[GGA-PBEsol] monoclinic Ru2CuAl6 [C2/c]: mean atomic volume = 16 Å^3/atom
[AM05] tetragonal Co3Sn2Pd2Ni [P-4m2]: N(E) within ~0.2 eV of EF = 1.383 states/eV per atom, near-EF spin polarization = -60.65 %, largest on-site spin moment = 1.359 μB
[mBEEF] rhombohedral Zr2Co3Ni [R-3m], +1.5% biaxial (10-10) strain at constant perpendicular cell length: N(E) within ~0.2 eV of EF = 1.269 states/eV per atom
[GGA-PBEsol] orthorhombic CrMnAs2 [Pmn21]: bulk elastic modulus = 155 GPa